{"formula": "CdZn₅S₄Se₂", "sg": "P3m1", "case": "sheared by +2.25% between the [0001] and [112̄0] axes", "xc": "r²SCAN", "mean nearest-neighbor separation [Å]": 2.362, "shortest S–neighbor distance in the first coordination shell [Å]": 2.325, "longest S bond length in the first coordination shell [Å]": 2.494}
{"formula": "NbWSiC₃", "sg": "P3m1", "case": "-1.6% (101̄0) biaxial strain", "xc": "GGA-PBEsol", "remark": "without LO-TO splitting", "highest phonon wavenumber at q = 0 (without LO–TO splitting) [cm-1]": 772}
{"formula": "Mg2CdHgZn2Te6", "sg": "P2", "case": "-2.4% biaxial strain in the (001) plane", "xc": "TPSSh", "calculated bandgap energy [eV]": 1.00}
{"formula": "Pt₄Al₇Sn", "sg": "P4̄3m", "xc": "r²SCAN-L", "remark": "doubtful", "mean density of states in a window of roughly ±0.4 eV centred on E_F [states/eV per atom]": 0.381}